Computed values

Crystal & System & Method & Remark & Thermochemical onset at 0 K [eV] \\
\hline
the gas-phase dissociative ionization e⁻ + C3F3 → CFCCF + F⁺ + 2 e⁻ & parent molecule: trifluoropropargyl radical & CCSD(T)//ωB97X-D3(BJ) & not checked against measurements; a ground state's spin is unsure & 21.89 \\